First-principles data

Within r2SCAN with spin–orbit coupling, n-type conduction in beta-Hf₂O₉P₂ is found to have a Seebeck coefficient at 600 K and a carrier concentration of 1e+18 cm⁻³ of -744 μV K⁻¹, a Seebeck coefficient at 600 K and a carrier concentration of 1e+19 cm⁻³ of -545 μV K⁻¹, a Seebeck coefficient at 600 K and a carrier concentration of 1e+20 cm⁻³ of -347 μV K⁻¹ and a Seebeck coefficient at 600 K and a carrier concentration of 1e+21 cm⁻³ of -147 μV K⁻¹.
Er₃LaS₆ (P2₁/m) (T = 300 K) was studied in DFT-r2SCAN, where its percentage ratio of third-order to harmonic forces under classical thermal sampling equals 17, its four-phonon share of heat-carrying phonon scattering in per cent equals 4 and its coherence contribution to lattice thermal conductivity in percent equals 6.
Within r2SCAN+rVV10, Pd₂Te₃ (P-3m1) (remark: without LO-TO splitting) is found to have a top zone-centre optical mode of 174 cm-1.
CsIO3 (R3m) (at 300 K) was studied in DFT-r2SCAN, where its phonon frequency below which 50% of the heat is carried equals 42 cm-1 and its phonon frequency below which 90% of the heat is carried equals 142 cm-1.